First-principles data

HSE06 on r²SCAN geometries predicts that an O atom (neighbours Ga at 1.95 Å (which has 3 O), Ga at 1.96 Å (5 O), In at 2.06 Å (4 O); 2.37 Å from the defect) at an O vacancy (charge 0; the missing O was bonded to 2 In, 1 Ga and 1 Zn; nearest metals Ga at 1.4 Å, In at 2.0 Å, Zn at 2.5 Å, In at 2.7 Å and Zn at 3.2 Å) in amorphous InGaZnO4 (remark: such values missed their lab check; a learned potential made the glass) has a ¹⁷O quadrupole coupling constant (C_Q) of 5.27 MHz and an asymmetry parameter of the nuclear quadrupole interaction of 0.34.